DFT results

ThFr₂I₆ (space group P3̄m1) was studied in GGA-PBEsol, where its bulk modulus B equals 10 GPa. A Bi-on-Zn substitution in ZnHg₃S₂Se₂ (space group Cmm2) (substitution level 1/4) was studied in MACE-MPA-0 (machine-learned potential), where its substitutional energy equals 1.47 eV. Within GGA-PBEsol, Sc₆Se₅S (space group C2/m) is found to have a bulk modulus B of 89 GPa. A neutral Be-on-Si antisite defect in Y₂Be₂SiO₇ (space group P4̄2₁m) (48-site supercell) was studied in HSE, where its calculated widest band gap in the vicinity of the Fermi level equals 5.652 eV, its calculated gap between the highest occupied and lowest unoccupied levels equals 0.000 eV, its total spin moment ms of the cell equals 2 μB and its largest local magnetic moment (spin contribution) equals 0.324 μB. HfZr4Se7Te3 (space group P3m1) was studied in r2SCAN+D3(BJ)-ATM (remark: doubtful: the average over energy may be far from the value at the Fermi level itself, and can even change the other way), where its average DOS within approximately ±0.4 eV of the Fermi level equals 0.196 states/eV per atom. A Pb-on-Pd substitution in InPd₃ (space group Pm3̄m) (substitution level 1/24) was studied in HSE, where its average DOS within approximately ±0.4 eV of the Fermi level equals 0.306 states/eV per atom. Within r²SCAN, a Cd-on-Ag substitution in Cu₄AgNi₃ (space group Pmm2) (substitution level 1/4) (remark: doubtful) is found to have a total spin moment ms of the cell of 3.872 μB. Within GGA-PBEsol, the (101̄0) face of Ag₆LaBa₂ (space group P6/mmm) (21.6 Å thin film) (remark: doubtful) is found to have an average DOS within approximately ±0.2 eV of the Fermi level of 0.589 states/eV per atom. Within GLLB-SC, MgCaC₃ (space group Pmn2₁) is found to have an effective mass of electrons of 0.61 m_e. The (001) face of InMgCa₃ (space group Cmcm) (10.9 Å thin film) was studied in HSE, where its workfunction equals 3.06 eV. Within GGA-PBEsol, Cu₂Ag₂EuSrGe₄ (space group C222) is found to have a bulk modulus B of 82 GPa. Within r2SCAN+rVV10, the (112̄0) face of ilmenite TiNiO₃ (space group R3̄) (7.5 Å thin film) (remark: not the ground state) is found to have a magnetic moment per atom of 0.40 μB/atom.